Q: What does RPBE+D4 give for bulk diffusion of Al in Cu (remark: the same calculation in r2SCAN missed its lab check)?
A: The energy of the substitutional Al above the most stable state of Al there is 0.00 eV and the energy of the pair of substitutional Al and a vacancy on Cu sites above the most stable state of Al there is 1.66 eV.